Calculated properties

1. ordered Sn₀.₅Ge₀.₅Se (Pm), applied [001]–[010] shear of +1.2%: PBEsol0 (remark: doubtful: the step to a band edge, which was taken from another method's bands, may not hold here) computed lowest direct bandgap 1.013 eV
2. Hg2ZnTe3 (I-4m2): PBE average volume per atom 34.1 A^3/atom